Calculated properties

Ta3W (space group Cmcm), (010) surface, ending in Ta3W over Ta3W by DFT (r2SCAN) -> scalar surface stress ½ Tr f (positive if tensile) 3.0 N/m
HgCd3Cl8 (space group R-3m), interstitial Cd, in equilibrium with the phases into which the crystal would decompose by r2SCAN+rVV10 with HSE06 band edges -> ΔEf(q = +2) with the Fermi energy at the VBM -2.72 eV, ΔEf(q = 0) with the Fermi energy at the VBM 2.95 eV
AuSc(100) slab (space group Pm-3m), terminated by a half-occupied layer of Au over Sc by DFT (r2SCAN) -> E_surf 1.48 J/m^2
Bi3FeO6 (space group Cmc21), (110) surface, ending in O over Bi, O and Fe by r2SCAN+U -> scalar surface stress ½ Tr f (positive if tensile) 0.1 N/m
CoxMg1−xCrO4 (x = 0.25) (space group Cmcm), disordered solid solution by hybrid DFT (HSE06) -> calculated bandgap 2.87 eV
Sr2CoSi2O7 (space group P-421m), (110) surface, ending in SiO over 2 O, from the bulk band edges by r2SCAN+U -> electron affinity χ 1.88 eV
molybdenite (MoS2) (space group P63/mmc), (v_Mo + v_Mo) complex by hybrid DFT (HSE06) (remark: v_Mo–v_Mo(-1) can rearrange into a lower defect; v_Mo–v_Mo can rearrange into a lower defect; the host may rearrange around v_Mo–v_Mo(-1)) -> pairing energy for (v_Mo–v_Mo)′ from v_Mo′ + v_Mo^{×} (positive if bound) 2.72 eV
CaAs2O6 (space group P-31m), Cl on O's site by r2SCAN with HSE06 band edges -> emission FWHM at 300 K for hole capture in charge state 0 0.79 eV
ordered NiGe0.75Si0.25 (space group P21/m), neutral point defect v_Si, in the silicon-rich limit by DFT (r2SCAN) -> ΔEf without atomic relaxation 2.24 eV, variation of the total magnetic moment 0.0 μ_B
DyNiP (space group P63/mmc), (0001) surface, ending in half a plane of Dy over P by DFT (r2SCAN) -> scalar surface stress ½ Tr f (positive if tensile) 0.0 N/m
Pd7Se4 (space group P21212), (100) surface, ending in Pd over Se by DFT (r2SCAN) -> work function φ 4.94 eV
CoBO3 (space group R-3c) by DFT (r2SCAN) -> hull distance 42 meV atom⁻¹, E_coh 5.78 eV/atom, density 5.01 g/cm³
Ti4Pb2O9F2(110) slab (space group C2/m), terminated by Pb over O, from the bulk band edges by DFT (r2SCAN) -> IP 6.55 eV
In0.25Dy0.75TaO4 (space group P2/c), random alloy by DFT (r2SCAN) -> mean separation between nearest-neighbor indium and oxygen atoms 2.20 Å, mean separation between nearest-neighbor dysprosium and oxygen atoms 2.29 Å
Cu2Ca2Sr (space group Cmc21) by r2SCAN+rVV10 -> calculated 1L band gap 0.00 eV
MgSc3O(110) slab (space group Pm-3m), terminated by a half-occupied layer of Sc over ScMgO by DFT (r2SCAN) -> displacement of surface scandium atoms away from the middle of the slab -0.04 Å
Al6Ge5(10-11) slab (space group R-3c), terminated by Al over Al and Ge, from the bulk band edges by hybrid DFT (HSE06) -> electron affinity χ 3.81 eV
baddeleyite-type HfO2, (Y_Hf + Ti_Hf) complex by PBE0 (remark: the host may rearrange around Ti_Hf–Y_Hf(+1)) -> pairing energy for (Ti_Hf–Y_Hf)^{•} from Ti_Hf^{•} + Y_Hf^{×} (positive if bound) 0.33 eV
AgInxGa1−xSe2 (x = 0.75) (space group I-42d), disordered solid solution by r2SCAN+rVV10 -> average volume per atom 26.8 A^3/atom
CdCuAgSiS4 (space group I-4), point defect v_Cd, at the allowed chemical potentials that minimize its formation energy by r2SCAN with HSE06 band edges (remark: further charges may be stable) -> energy of defect formation with the Fermi level at the gap centre 0.89 eV
SnS2O6 (space group P21/c), point defect Cr_Sn by r2SCAN with HSE06 band edges (remark: further charges may be stable) -> (0/-) defect level above the top of the valence band 1.45 eV, (0/-) defect level below the bottom of the conduction band 2.93 eV
TaNdNaKO5 (space group P4/nmm), point defect H_i, at the allowed chemical potentials that minimize its formation energy by r2SCAN with HSE06 band edges (remark: further charges may be stable) -> energy of defect formation with the Fermi level at the gap centre 0.78 eV
ZnGaInO4 (space group P2/m), (Si_Ga + F_O) complex, ordered mixed crystal by hybrid DFT (HSE06) -> pairing energy for (F_O–Si_Ga)^{••} from F_O^{•} + Si_Ga^{•} (positive if bound) -0.31 eV
BaSiP2O8 (space group C2/m), point defect F_O, 4i site at (0.32, 0, 0.88), under the growth conditions most favorable for the defect by r2SCAN with HSE06 band edges (remark: further charges may be stable) -> energy of defect formation with the Fermi level at the gap centre 1.30 eV
pyrite-type SnO2 (space group Pa-3), self-trapped hole (STH) by DFT (r2SCAN) -> self-trapping energy 0.64 eV, level position above the VBM 1.77 eV, strain energy of the distorted lattice 1.13 eV
monoclinic NbYO4, point defect O_i, at the allowed chemical potentials that minimize its formation energy by r2SCAN with HSE06 band edges -> ΔEf(q = +2) with the Fermi energy at the VBM 1.10 eV, ΔEf(q = +1) with the Fermi energy at the VBM 1.67 eV, ΔEf(q = 0) with the Fermi energy at the VBM 2.57 eV, ΔEf(q = -1) with the Fermi energy at the VBM 5.47 eV, ΔEf(q = -2) with the Fermi energy at the VBM 8.00 eV
C15 YIr2 (space group Fd-3m), (110) surface, ending in half a plane of Ir over YIr by DFT (r2SCAN) -> E_surf 2.20 J/m^2
Cu3As2O8(100) slab (space group P-1), terminated by a half-occupied layer of Cu over O, O, Cu, O and As, from the bulk band edges by DFT (r2SCAN) -> IP 6.96 eV
MoP2 (space group Cmc21), neutral point defect v_P, 4a site (0, 0.3, 0.2), P-rich conditions by DFT (r2SCAN) -> ΔEf without atomic relaxation 3.48 eV, variation of the total magnetic moment 0.0 μ_B
AgB2S4O16(110) slab (space group P-1), terminated by O over a half-occupied layer of O, S (out of SO), O (out of SO), a half-occupied layer of O, O, B, S, O and O, from the bulk band edges by hybrid DFT (HSE06) -> electron affinity χ 7.93 eV
Sb2O3 (space group Pccn), (010) surface, ending in O over Sb by DFT (r2SCAN) -> displacement of surface oxygen atoms away from the middle of the slab -0.01 Å
MnCrV6(011) slab (space group Amm2), terminated by 2 V over 2 V and VCr by DFT (r2SCAN) -> work function φ 4.06 eV